{"compound": "interstitial N at the Σ5 (310)[001] symmetric tilt grain boundary in bcc Mo", "system": "52-site bicrystal (narrowest width 5.2 Å, GBs 13 Å apart) with one N per 0.31 nm² of GB, stretched normal to the GB plane at 0 K with the lateral cell vectors frozen", "method": "DFT-PBEsol", "remark": "not checked against measurements", "last normal stress before it first gives way [GPa]": 19.2}
{"compound": "diamond (carbon)", "system": "substitutional Pd dopant (PdC), charge -2, spin 1, about C3v symmetry, nucleus: C with 3 C at 1.47 to 1.49 Å and 1 Pd at 1.88 Å, 1.88 Å from the atom with the most spin, mean of 3 alike", "method": "PBEsol on HSE06 geometries", "¹³C Fermi contact term a [MHz]": 8.94, "dipolar part of the ¹³C hyperfine interaction, (A∥ − A_iso)/2 [MHz]": 14.5, "local spin population from Voronoi analysis [electrons]": 0.240}
{"compound": "C2H6 adsorbed on bare Ta(110)", "system": "coverage 0.81 per nm², intact", "method": "r²SCAN+rVV10", "remark": "this method missed its lab check", "Ead (negative values indicate attraction to the surface) [eV]": -0.25}
{"compound": "hydroxylated α-cristobalite SiO2(101) (single silanols, 4.9 OH/nm²)", "system": "band of the O-H stretch of weakly hydrogen-bonded OH bonded to Si (the lower in wavenumber of 2 such; 4 modes per cell) at the reacting site before the step O-H* + HfCp2Cl2 → O-Hf(C5H5)2Cl* + HCl, 1.6 nm² surface cell", "method": "rev-vdW-DF2", "average bond length for the stretching mode [angstrom]": 0.981}
{"compound": "vapor-phase conversion of WH2F4 and AlH3 into WH3F3 and AlH2F by exchange of ligands", "method": "ωB97X-D3(BJ)", "ΔrS(298 K, 1 bar) [J/(mol K)]": 27.8, "change in zero-point energy on reaction [kJ/mol]": 2.4}
{"compound": "SrTiO3(001) (tetragonal, TiO2-terminated), bare before adsorption of 2.5 HF per nm²", "system": "1.21 nm² supercell", "method": "r²SCAN+rVV10", "remark": "a rebuilt layer, which a real surface needn't reach", "broken back-bond count per simulation cell": 6}
{"compound": "2H-MoSe2", "space_group": "P63/mmc", "system": "Pt on Mo's site", "method": "r²SCAN+rVV10 with HSE06 band edges", "remark": "spin-orbit coupling matters here, and is left out; less sure for a partly filled d or f shell", "donor level (0/1+) above Ev [eV]": 0.29, "donor level (0/1+) below Ec [eV]": 1.10, "acceptor level (1-/0) above Ev [eV]": 0.70, "acceptor level (1-/0) below Ec [eV]": 0.70}
{"compound": "•N≡Si2Ga dangling bond with an added H, near the interface of Si3N4 on polar-face GaN", "system": "interface 1 between GaN (Ga face, (0001)) and amorphous Si3N4, 1.3 Å into the Si3N4", "method": "hybrid DFT (HSE06)", "remark": "one site in one model; a lower structure may be missing; not checked against measurements", "passivation reaction energy relative to H2 molecules, with the Fermi level at GaN midgap (negative if exothermic) [eV]": -1.69}
{"compound": "hafnium zirconate", "space_group": "Pc", "system": "La–Y defect pair (LaHf–YHf), polar orthorhombic phase, Hf and Zr in alternate (001) planes, charge -1, spin 1/2, about C1 symmetry, nucleus: Zr with 7 O at 2.04 to 2.30 Å, 4.04 Å from the atom with the most spin", "method": "PBEsol on HSE06 geometries", "remark": "this charge is never the stable one", "e²qQ/h (⁹¹Zr) [MHz]": 22.9, "local spin population from Voronoi analysis [electrons]": 0.009}
{"compound": "clean TiN(100) slab", "system": "Cl atom (in Cl2Si; bonded to Si, and to Ti of the surface; one of 2 alike) of the adsorbed product of the step SiCl3* → SiCl2* + Cl* (earlier: Si2Cl6 dissociates at its bond to SiCl3; SiCl3 = trichlorosilyl), surface coverage 0.86 nm⁻²", "method": "PBEsol ΔSCF on r²SCAN+rVV10 geometries", "remark": "not checked against measurements; the program warned about the relaxation's electronic state; the product may have lower forms", "ΔBE(Cl 2p3/2) vs. Cl bonded to Si in Si2Cl6(g) (adsorbate-free surface work function Φ added) [eV]": -3.78}
{"compound": "clean NiAl(110) slab", "system": "C atom (bonded to 3 H and N; one of 4 alike) of intact adsorbed SiMe2(NMe2)2, surface coverage 1.08 nm⁻²", "method": "r²SCAN ΔSCF on r²SCAN+rVV10 geometries", "remark": "not checked against measurements; the hole is probably overscreened in this small cell", "EB(C 1s) + Φ(adsorbate-free surface) − EB(C 1s, C bonded to 3 H and N in SiMe2(NMe2)2 gas) [eV]": -0.07}
{"compound": "wurtzite gallium mononitride", "space_group": "P6_3mc", "system": "Mn–vacancy defect pair (MnGa–VN), charge 0, spin 5/2, about Cs symmetry, nucleus: Mn with 3 N at 2.06 Å, part of the defect and with the most spin", "method": "PBEsol on HSE06 geometries", "remark": "transition-metal guests' couplings missed their lab check; the orbital term is left out, and may be large", "isotropic ⁵⁵Mn HFC a_iso [MHz]": -61.2, "⁵⁵Mn anisotropic hyperfine coupling b (A∥ = a + 2b) [MHz]": -4.79}